Simulation summary

## V7Co (100) (space group I4/mmm), slab thickness = 4.1 Å
MACE-MPA-0 (machine-learned potential) results
surface energy: 2.27 J/m2

## MnPd12Sb3 (space group P4/mmm), neutral vacant Pd site (site 2 of 5), relative to the pure elements, supercell of 32 atoms
r2SCAN results
remark: doubtful: it includes the strain energy of another functional's geometry
formation energy: 0.77 eV

## Ir8Ni (110) (space group I4/mmm), slab thickness = 11.4 Å
r2SCAN results
surface energy: 3.04 J/m2

## Pd4Ag3Ga (space group I4/mmm)
r2SCAN results
volume: 15.6 Å³/atom

## alpha-tantalum hemicarbide, Ru substitutional on Ta, 1-in-18 replacement
r2SCAN results
lattice constant a: 3.104 Å
lattice constant c: 4.913 Å
mean distance from the doped site to its 3 nearest neighbours: 2.174 Å
change in volume per atom: -1.004 %

## LaAsS (space group Pnma), neutral As-on-S antisite, 48-atom cell
r2SCANh results
remark: doubtful
calculated widest gap near the Fermi level: 0.261 eV
calculated gap between filled and empty levels: 0.261 eV

## HgZnSe2 (space group Cm), (010) surface, 6.2 Å film
HISS results
calculated smallest direct gap: 2.327 eV

## SrMg2Zn2 (100) (space group I4/mmm), slab thickness = 11.0 Å
PBEsol results
work function: 3.35 eV

## In5Al3As2Sb6 (space group Pm), Te substitutional on As (next to 3 Al and 1 In), 1-in-4 replacement
HSE06 results
remark: doubtful
substitution energy: 0.72 eV

## Pt8Al (100) (space group I4/mmm), slab thickness = 8.3 Å
HSEsol results
density of states within about 0.2 eV of the Fermi level: 0.720 states/eV per atom

## Pt2AgGa (space group P4/mmm)
PBEsol results
density of states within about 0.4 eV of the Fermi level: 0.256 states/eV per atom

## ScIr2In (space group Fm-3m), neutral vacant In site, 32-atom host supercell
r2SCAN+SOC results
remark: doubtful: the average over energy may be far from the value at the Fermi level itself, and can even change the other way
density of states within about 0.4 eV of the Fermi level: 0.285 states/eV per atom

## MgScAlO4 (space group Imma), neutral Sc-on-Al antisite, 28-atom cell
r2SCAN results
mean outward shift of the defect site's first shell of neighbours: 0.160 Å
largest shift of a host atom: 0.167 Å

## Mg2Rh2Al (100) (space group P4/mbm), slab thickness = 12.6 Å
PBEsol results
work function: 3.76 eV

## NaLi2Nb3Rh3In3 (space group Imm2)
r2SCAN results
shear modulus (Hill average): 64.84 GPa
Young's modulus (Hill average): 168.9 GPa
energy of mixing from LiNbRhIn and NaNbRhIn in the F-43m structure: 5.692 meV/atom
Poisson's ratio (Hill average): 0.302
longitudinal speed of sound in a polycrystal: 5.252 km/s
transverse speed of sound in a polycrystal: 2.796 km/s

## cubic Mn2FeGa (110), slab thickness = 8.0 Å
r2SCAN results
density of states within about 0.2 eV of the Fermi level: 0.719 states/eV per atom
spin polarisation near the Fermi level: -5.12 %
largest spin moment on one atom: 3.586 μB